Task: estimate the transition-state theory on RPBE with r2SCAN+rVV10's prefactor result for an Au adatom on Os(0001) (remark: the same calculation in r2SCAN+rVV10 missed its lab check on barriers).
Answer: Γ_hop per path in the easiest direction at 25 °C 1.9e+10 s⁻¹ and Γ_hop per path in the easiest direction at 100 °C 4.3e+10 s⁻¹

Task: estimate the harmonic transition-state theory on optB88-vdW//rev-vdW-DF2 result for the dissociation of adsorbed HfH(NH2)Cl into adsorbed HfH(NH2) and Cl on the Hf/N-terminated HfN(100) surface (remark: the same calculation in rev-vdW-DF2 missed its lab check on barriers).
Answer: log10 of the rate constant of the forward reaction in s⁻¹ at 200 °C 5.3, log10 of the rate constant of the forward reaction in s⁻¹ at 300 °C 6.6, log10 of the rate constant of the forward reaction in s⁻¹ at 400 °C 7.5 and log10 of the reverse rate coefficient in s⁻¹ per surface site at 300 °C, for unit coverages of the reacting species 9.0

Task: estimate the r2SCAN+rVV10 result for the band of the Si-O stretch of O bonded to Ge and Si (mixed with the Ge-O stretch of O bonded to Ge and Si; one mode per cell) at the reacting site after the step Ge-O-H* + HfCl4 → Ge-O-HfCl3* + HCl (earlier: GeCl4 binds at O-H and loses Cl as HCl, then H2O replaces the grafted group's Cl with OH, releasing HCl (three times)) on α-cristobalite SiO2(101) slab bearing 4.9 single silanols (≡Si-OH) per square nanometer of surface (computational cell 1.6 nm² in area) (remark: the product may have lower forms).
Answer: mean bond length ⟨r⟩ of the stretching bonds 1.623 Å, longitudinal interatomic force constant (Cartesian IFC) of the bond 24.8 eV/Å² and relative weight of the specified vibration in the band 64 %

Task: estimate the DFT-r2SCAN result for the P-Cl pair (P(Te)–Cl(Te)) in TeZn (charge 0, Cs symmetry, local vibrational mode: the 3rd highest of 9, mainly a stretch of Zn-P).
Answer: fractional contribution of the defect's phosphorus atom to the kinetic energy of the mode 0.77, fraction of the mode's kinetic energy on a Zn atom 2.34 Å from the defect's P atom 0.16, fraction of the mode's kinetic energy on a Zn atom 2.28 Å from the defect's P atom 0.05 and displacement angle θ relative to ⟨111⟩ (defect P) 12 degrees

Task: estimate the TASK result for an N dangling bond (two Si back-bonds) with Se at the N site, near the polar-face Si3N4/GaN interface (5.4 Å into amorphous Si3N4 from interface 1 (Ga face, (0001), of GaN)) (remark: one site in one model; shallow levels aren't counted; the defect moves or rebonds away from this site).
Answer: preferred charge state in the p-type limit (Fermi level at the GaN VBM) 2 e and stable charge state for the Fermi level at the GaN conduction band minimum 0.00 e

Q: What does TASK give for an As vacancy near the interface of Al2O3 on In0.5Ga0.5As(110) (5.0 Å into the In0.5Ga0.5As from interface 1, the upper (110) face of In0.5Ga0.5As against Al2O3, at a site bonded to 2 Ga + 2 In) (remark: one site in one model; includes a wider rearrangement of the stack; the same calculation in HSE06 missed its lab check)?
A: The U_eff = E(q+1) + E(q−1) − 2E(q) at q = 0 is -0.54 eV.

Q: What does DFT-HSE06 give for an interstitial H atom near the interface of a Si2N2O layer on Si(001) (0.5 Å inside the Si at interface 1, bonds to 1 Si in the +1 charge state and to 1 Si in the -1 charge state, Fermi level at Si VBM, against molecular H2) (remark: one site in one model; not converged with the cell's size; not checked against measurements)?
A: The defect formation energy in charge state -1 is 1.43 eV.

Q: What does ωB97M-V//ωB97X-D3(BJ) give for the gas-phase protolysis TiI4 + HBr → TiBrI3 + HI?
A: The Eckart tunnelling correction κ for the highest-energy TS at 100 °C is 1.2, the Eckart tunnelling correction κ for the highest-energy TS at 200 °C is 1.1, the Eckart tunnelling correction κ for the highest-energy TS at 300 °C is 1.1 and the Eckart tunnelling correction κ for the highest-energy TS at 400 °C is 1.1.